First-principles data

According to PBEsol, Co diffusion along the Σ13 (320)[001] symmetric tilt grain boundary in fcc Cu (remark: the same calculation in r2SCAN missed its lab check; may depend on the cell's width) has a Co_Cu–V_Cu pair migration barrier along [2-30] of 0.77 eV and a cobalt interstitial or interstitialcy migration barrier in the [2-30] direction of 1.41 eV.